Computed values

formula & system & method & remark & result \\
\hline
layer of adsorbed CH$_{3}$ on Mo/Si-terminated tetragonal MoSi$_{2}$(110) & 1.25 nm² cell & RPBE//rev-vdW-DF2 & not checked against measurements; the surface itself rearranges; at best metastable in rev-vdW-DF2; a forced packing, past saturation & integral adsorption energy per adsorbate at 12.8 nm⁻² (negative if bound) -0.43 eV \\
adlayer of iPr-dad on Ni/Si-terminated NiSi(111) & 1.54 nm² cell, iPr-dad: 1,4-diisopropyl-1,4-diazabutadiene & r2SCAN+rVV10//rev-vdW-DF2 & not checked against measurements & integral adsorption energy per adsorbate at 0.6 nm⁻² (negative if bound) -3.64 eV; integral adsorption energy per adsorbate at 1.3 nm⁻² (negative if bound) -3.49 eV; integral adsorption energy per adsorbate at 1.9 nm⁻² (negative if bound) -2.99 eV; integral adsorption energy per adsorbate at 2.6 nm⁻² (negative if bound) -2.31 eV \\
an adlayer of CH2CHCHCH2 on Mo(110) & 1.12 nm² cell & RPBE//rev-vdW-DF2 & - & integral adsorption energy per adsorbate at 0.9 nm⁻² (negative if bound) -1.49 eV; integral adsorption energy per adsorbate at 1.8 nm⁻² (negative if bound) -1.45 eV; integral adsorption energy per adsorbate at 2.7 nm⁻² (negative if bound) -1.32 eV; integral adsorption energy per adsorbate at 3.6 nm⁻² (negative if bound) -0.99 eV \\
CH$_{3}$ on Ru(0001) & 1.02 nm² cell & rev-vdW-DF2 & at best metastable in rev-vdW-DF2; a forced packing, past saturation & integral adsorption energy per adsorbate at 12.8 nm⁻² (negative if bound) -1.34 eV \\
PF$_{3}$ on Pt(111) & 1.29 nm² cell & optB88-vdW//rev-vdW-DF2 & - & integral adsorption energy per adsorbate at 5.4 nm⁻² (negative if bound) -1.53 eV \\
an adlayer of NO on Cu(111) & 0.9 nm² cell & rev-vdW-DF2 & - & integral adsorption energy per adsorbate at 1.1 nm⁻² (negative if bound) -1.25 eV; integral adsorption energy per adsorbate at 4.4 nm⁻² (negative if bound) -1.29 eV; integral adsorption energy per adsorbate at 6.7 nm⁻² (negative if bound) -1.26 eV; integral adsorption energy per adsorbate at 8.9 nm⁻² (negative if bound) -1.26 eV; integral adsorption energy per adsorbate at 11.1 nm⁻² (negative if bound) -1.21 eV; integral adsorption energy per adsorbate at 13.3 nm⁻² (negative if bound) -1.16 eV \\
CH$_{3}$(ads) on CoSi(100), mixed Co–Si termination & 1.17 nm² cell & RPBE//rev-vdW-DF2 & not checked against measurements; the surface itself rearranges; at best metastable in rev-vdW-DF2 & integral adsorption energy per adsorbate at 13.7 nm⁻² (negative if bound) -0.34 eV \\
an adlayer of C6H6 on Mo/N-terminated β-Mo2N(001) & 1.08 nm² cell & r2SCAN+rVV10//rev-vdW-DF2 & not checked against measurements; a forced packing, past saturation & integral adsorption energy per adsorbate at 4.6 nm⁻² (negative if bound) 0.07 eV \\
1,3-cyclohexadiene adsorbed on Rh(111) & 1.57 nm² cell, chd: 1,3-cyclohexadiene & r2SCAN+rVV10//rev-vdW-DF2 & not checked against measurements; a forced packing, past saturation; the slab's lower magnetic state isn't used & integral adsorption energy per adsorbate at 3.2 nm⁻² (negative if bound) -1.96 eV \\
an adlayer of NO on Si/Ti-terminated C54-TiSi2(131) (axes a < b < c) & 1.11 nm² cell & optB88-vdW//rev-vdW-DF2 & not checked against measurements; the surface itself rearranges; at best metastable in rev-vdW-DF2 & integral adsorption energy per adsorbate at 7.2 nm⁻² (negative if bound) -2.80 eV; integral adsorption energy per adsorbate at 8.1 nm⁻² (negative if bound) -2.66 eV \\
Si-terminated IrSi(011) bearing a CO adlayer (axes b < a < c) & 1.57 nm² cell & rev-vdW-DF2 & not checked against measurements; the surface itself rearranges; a forced packing, past saturation & integral adsorption energy per adsorbate at 14.0 nm⁻² (negative if bound) -0.67 eV \\
C$_{6}$H$_{6}$ on CsCl-type RuSi(110) with mixed Ru/Si termination & 1.7 nm² cell & optB88-vdW//rev-vdW-DF2 & not checked against measurements; at best metastable in rev-vdW-DF2; a forced packing, past saturation & integral adsorption energy per adsorbate at 2.9 nm⁻² (negative if bound) 0.50 eV \\